- GaSiO3 (P21): r²SCAN+rVV10 computed bandgap 3.17 eV
- OsZrGe (P-62m): DFT (r2SCAN) net magnetic moment μ 0.00 μB per atom
- (111) Ir$_5$TiSc$_2$B$_2$ surface (P4/mbm): DFT (PBEsol) surface formation energy 2.68 J m⁻²
- (130) Os$_2$Ta$_3$ surface (Cmm2): DFT (r2SCAN) surface formation energy 3.11 J m⁻²
- ZrSrN$_2$ (R-3m): DFT (r2SCAN) electron DOS mass 0.79 m_e, hole density-of-states effective mass 0.96 m_e, smallest splitting between the lowest and next conduction bands near the conduction band minimum 4.24 eV, lightest principal electron mass 0.28 m_e, maximum directional electron effective mass 0.30 m_e, magnitude of the exchange splitting of the conduction band edge 0.00 eV
- (100) orthorhombic perovskite ScSmO$_3$ surface: band alignment in G0W0 (on r²SCAN's bands) (remark: 4f levels left out) ionisation energy of the most stable surface (G₀W₀) 7.58 eV, E$_{vac}$ − E$_{CBM}$ (G0W0, most stable face) 0.54 eV
- CuPdZr (I4mm): DFT (r2SCAN) elongation of the Wulff shape 1.16, Wulff shape flatness 1, area fraction of the dominant facet family in the Wulff shape 36 %, mean specific surface energy of the Wulff polyhedron 1.792 J m⁻², E$_f$ of a 5 nm nanoparticle -0.271 eV atom⁻¹, Wulff shape sphericity Ψ 0.93
- Ti$_7$CrS$_{24}$ (Cm): r²SCAN+rVV10 formation energy per atom -1.08 eV atom⁻¹
- ordered Hf$_{0.5}$Zr$_{1.5}$C (P-3m1): DFT (r2SCAN) volume per atom 17.1 Å³/atom
- LaNiTeO₆ (C2, #5): DFT (r2SCAN) volume per atom 13.1 Å³/atom
- ordered CdSe$_{0.8}$S$_{0.2}$ (P3m1), substitutional arsenic on the sulfur site: r²SCAN+rVV10, against HSE06's band edges acceptor transition level relative to the valence band maximum 0.58 eV, distance of the deepest charge transition level from the closer band edge 0.58 eV, defect luminescence band maximum 0.62 eV, classical carrier capture barrier ΔE$_b$ 0.26 eV
- (01-12) VTi$_2$C$_3$ surface (P-3m1): DFT (r2SCAN) E$_{vac}$ − E$_F$ 4.17 eV
- (10-1) Ta$_{11}$ZrSi$_{24}$ surface (C2): DFT (r2SCAN) surface formation energy 2.34 J m⁻²
- LiPr$_2$C$_2$N$_4$F$_3$ (C2/c): r²SCAN+rVV10 volume per atom 12.2 Å³/atom
- Pt$_6$PdLi (Fm-3m): DFT (r2SCAN) volume per atom 14.7 Å³/atom
- AuSe2 (P21/m): r²SCAN+rVV10 ρ 8.59 g/cm³, signed distance to the hull of all other phases (positive above) 13 meV atom⁻¹, cohesive energy of the solid 3.12 eV atom⁻¹, N(E$_F$) 0.07 per eV per atom